{"formula": "Fe7Ni", "sg": "Pmmm", "case": "-0.75% isotropic strain within the (001) plane", "xc": "DFT-r2SCAN", "theoretical band gap [eV]": 0.00}
{"formula": "HfTiZr4Ga4", "sg": "P4/m", "xc": "DFT-r2SCAN", "remark": "doubtful", "mean density of states in a window of roughly ±0.2 eV centred on EF [states/eV per atom]": 0.625}
{"formula": "Au6PbBi", "sg": "Pmm2", "xc": "DFT-HSE06", "mean atomic volume [Å^3/atom]": 20.9}
{"formula": "Pd2SbTe3", "sg": "P-3m1", "xc": "HISS", "mean atomic volume [Å^3/atom]": 24.1}
{"formula": "Ce2PtRh5B2", "sg": "I4/mmm", "xc": "DFT-PBEsol", "degree of spin polarisation around EF [%]": 83.50, "maximum atom-resolved spin moment [μ_B]": 0.464}
{"formula": "FePdSb", "sg": "P4/nmm", "case": "spins 90° spiral", "xc": "HSE12", "mean density of states in a window of roughly ±0.4 eV centred on EF [states/eV per atom]": 0.333, "maximum atom-resolved spin moment [μ_B]": 3.252}
{"formula": "YbPdAs", "sg": "P-62m", "xc": "DFT-PBEsol", "remark": "doubtful: two programs disagree under PBEsol", "mean density of states in a window of roughly ±0.2 eV centred on EF [states/eV per atom]": 0.484}
{"formula": "Nb6CoRh", "sg": "Pm-3", "xc": "mTASK", "theoretical band gap [eV]": 0.00}
{"formula": "1T-hafnium disulfide", "sg": "P-3m1", "case": "+1% [0001] uniaxial strain", "xc": "rev-vdW-DF2", "directionally averaged hole effective mass (harmonic mean) [mₑ]": 0.729, "ΔE vs. the undeformed cell [meV per atom]": 0.157, "longitudinal stress in uniaxial tension (+) or compression (−) [GPa]": 0.366}
{"formula": "GdSbO4", "sg": "I4_1/a", "xc": "MACE-MPA-0+D3(BJ) (machine-learned potential)", "remark": "doubtful: the cell is unstable against strain in DFT", "c11 [GPa]": 235.2, "c12 [GPa]": 130.6, "c13 [GPa]": 77.79, "c33 [GPa]": 201.9, "c44 [GPa]": 28.82}
{"formula": "Zr3TiSe8", "sg": "Cmmm", "xc": "DFT-r2SCAN", "mean atomic volume [Å^3/atom]": 25.8}
{"formula": "InGa3Sb3As", "sg": "R3m", "case": "-1% [11-20] uniaxial strain", "xc": "DFT-r2SCAN", "ΔE vs. the undeformed cell [meV per atom]": 0.833, "longitudinal stress in uniaxial tension (+) or compression (−) [GPa]": -0.893}
{"formula": "V3Nb3Ge2Si", "sg": "P-62m", "case": "ferromagnetic configuration", "xc": "DFT-PBEsol", "mean density of states in a window of roughly ±0.4 eV centred on EF [states/eV per atom]": 0.819, "degree of spin polarisation around EF [%]": -11.14, "maximum atom-resolved spin moment [μ_B]": 0.776}
{"formula": "Ag2HgSiSe2Te2", "sg": "Cm", "case": "ordered, space group Cm, 58% unlike pairs", "xc": "PET-MAD-S 1.6 (machine-learned potential)", "mean atomic volume [Å^3/atom]": 28.6}
{"formula": "HfZr2PtSe8", "sg": "P1", "xc": "GW (G₀W₀@PBEsol)", "theoretical band gap [eV]": 0.91}
{"formula": "Pd2AgSb", "sg": "P4/mmm", "xc": "PET-OMat-S (machine-learned potential)", "remark": "doubtful: it relaxed to a cell whose proportions differ from the given one's by over 8%", "c44 [GPa]": 38.96, "Poisson's ratio from the Hill-averaged bulk and shear moduli": 0.406, "polycrystalline longitudinal sound velocity [km/s]": 3.768, "vt (polycrystal) [km/s]": 1.496, "Debye temperature derived from elastic moduli [K]": 194.1}